crystal; space group; system; method; remark; result
Sn2PbSiO8; Imm2, No. 44; -; PET-MAD-S 1.6 (machine-learned potential); without LO-TO splitting; highest optical phonon frequency at Γ 797 cm⁻¹
LaTaO4 (lanthanum orthotantalate); I41/a, No. 88; (001) plane strained biaxially by +2.4%; DFT-r2SCAN; -; "energy relative to the unstrained structure 12.19 meV per atom; average in-plane stress (tensile positive) 5.482 GPa"
AsTeS2; P1, No. 1; -; HSE06+D3(BJ); -; atomic volume 25.9 Å^3/atom
SrGaN; P4/nmm, No. 129; -1% uniaxial strain parallel to [100]; mBEEF; -; calculated VBM–CBM gap 0.00 eV
LaLu2In3; P4/mmm; -; DFT-r2SCAN; without LO-TO splitting; highest optical phonon frequency at Γ 124 cm⁻¹
GaTaO4 (gallium orthotantalate); F-43m, No. 216; -; DFT-PBEsol; -; "Poisson's ratio (Hill) 0.410; speed of sound (longitudinal, polycrystalline) 5.833 km s⁻¹; shear sound speed (polycrystalline) 2.273 km s⁻¹; elastic Debye temperature θD 262.2 K"
LuZnGa2; P4/mmm, No. 123; -; DFT-PBEsol; -; elastic Debye temperature θD 326.9 K
Cu3SbS4; P-43m, No. 215; +2.4% [111] uniaxial strain, lateral dimensions fixed; DFT-r2SCAN; -; "average DOS within approximately ±0.2 eV of the Fermi level 0.257 states/eV per atom; energy relative to the unstrained structure 4.203 meV per atom; longitudinal stress in uniaxial tension (+) or compression (−) 2.870 GPa"